* ClSbTe (Pmn2₁, No. 31): r2SCAN+rVV10 ρ 4.92 g cm⁻³, E_compound − E_competing phases 69 meV/atom, cohesive energy Ec 2.69 eV atom⁻¹
* NbSiP (P4/nmm): r2SCAN ρ 5.54 g cm⁻³, E_compound − E_competing phases 17 meV/atom, cohesive energy Ec 5.55 eV atom⁻¹, DOS at EF 0.23 per eV per atom
* In₂Pd₃S₂ (R-3m, No. 166): r2SCAN atomic volume 19.0 Å³/atom
* BiPb₂Te₄Tl (Cmmm, No. 65): HSE06 calculated energy band gap 0.83 eV
* Sc2(CN2)3 (C2/m): r2SCAN electronic dielectric constant 4.33
* GeHg₂S₂Se₂ (C2, No. 5): HSE06 calculated energy band gap 1.44 eV
* ScFeC2 (P4/nmm): PBEsol (remark: the magnetic order is undecided) maximum atomic magnetic moment μ_max 0.93 μB, saturation magnetization 0.00 T, magnitude of the spin polarization at the Fermi level 0.0 %, energy of the lowest non-ferromagnetic order relative to the ferromagnetic state -4 meV per magnetic atom
* ClInSe (P2₁/m, No. 11): r2SCAN+rVV10 net magnetic moment μ 0.00 Bohr magnetons per atom
* ClOSb (C2/m, No. 12): HSE06 calculated energy band gap 3.55 eV
* Zn2P2Se6 (C2/m): r2SCAN+rVV10 (remark: without LO-TO splitting) maximum zone-center phonon frequency (no LO-TO splitting) 483 cm^-1
* Cl₄Cs₂I₂Te (P-1, No. 2): r2SCAN+rVV10 ρ 4.00 g cm⁻³, cohesive energy Ec 2.70 eV atom⁻¹
* BaSiO3 (Cmc21): r2SCAN+rVV10 net magnetic moment μ 0.00 Bohr magnetons per atom
* LiHBrCl (Pmn21): LDA TD-DFT optical penetration depth δp at λ = 30.4 nm 205.9 nm, TD-DFT optical penetration depth δp at λ = 58.4 nm 15.2 nm, TDDFT reflectance at 30.4 nm 0.27 %, TDDFT reflectance at 58.4 nm 6.2 %, ratio of the absorption depth at 30.4 nm to that at 58.4 nm 13.6
* S₆SrTa₂Ti (P-31m, No. 162): r2SCAN formation energy from the elements -1.52 eV atom⁻¹
* Ga₃K₂Se₄ (P-6m2, No. 187): r2SCAN, of the electrons alone, at long wavelengths optical birefringence 0.289, RI 2.335
* Hg₂O (C2/c, No. 15): rev-vdW-DF2 net magnetic moment μ 0.00 Bohr magnetons per atom